## Ga₃Ti₂Zr₃ (P6₃/mcm, hexagonal)
r²SCAN+DMFT at 600 K with a fixed double counting results
remark: with mostly assumed scattering
paramagnetic DMFT electronic thermal conductivity at 600 K: 12.5 W/(m K)